Simulation summary

With MACE-MPA-0 (machine-learned potential), we obtain for BaAu6Ge in R-3m an incompressibility of 73 GPa.
Calculations on K2LaO6At in Fm-3m with PET-MAD-S 1.6 (machine-learned potential) yield an incompressibility of 98 GPa.
Calculations on Y4CN in Imma with DFT-PBEsol yield an incompressibility of 78 GPa.
With PET-OMAD-S (machine-learned potential), we obtain for Cd4ZnTe5 in I-4 an incompressibility of 41 GPa.
With DFT-PBEsol, we obtain for Ti6Bi2P in P-62m an incompressibility of 118 GPa.
With PET-OMat-S (machine-learned potential), we obtain for Ag4Zn4Al3GaTe12 in P1 an incompressibility of 41 GPa.
Calculations on Ba4SrAu2O8 in I4/mmm with SevenNet-l3i5+D3(BJ) (machine-learned potential) yield an incompressibility of 78 GPa.
Calculations on Ga4AlP4Sb in Cm with SevenNet-l3i5 (machine-learned potential) yield an incompressibility of 67 GPa.
With PET-MAD-S 1.6 (machine-learned potential), we obtain for Rb2TaF2Br4 in C2/m an incompressibility of 11 GPa.
With DFT-PBEsol, we obtain for BaVNiP2 in I-4m2 an incompressibility of 82 GPa.
With PET-OMAD-S (machine-learned potential), we obtain for Rh2Ag2Cu10TaAl in Fmm2 an incompressibility of 162 GPa.
Calculations on HfTi2V2N5 in I4/mmm with MACE-MPA-0 (machine-learned potential) yield an incompressibility of 253 GPa.
Calculations on Mo4Rh5Zn in P4/mmm with DFT-PBEsol yield an incompressibility of 270 GPa.
Calculations on Pd2Au5Zn in Pbam with DFT-PBEsol yield an incompressibility of 175 GPa.
With DFT-PBEsol, we obtain for Tl3Sb2AsTe6 in C2/m (remark: doubtful: it relaxed to a cell whose proportions differ from the given one's by over 8%) an incompressibility of 37 GPa.
With DFT-PBEsol, we obtain for Ti3Ru2Pt in P4/mmm an incompressibility of 224 GPa.